First-principles data

Calculations on Zn4SbPI2 (space group I-42m) with DFT-HSE06 yield a calculated smallest valence-to-conduction band separation at the same k-point of 2.36 eV.
Calculations on WNdN3 (space group Pna21, No. 33) with DFT-r2SCAN yield a calculated density of 9.73 g/cm³ and an energy above the lowest-energy combination of other phases of -70 meV/atom.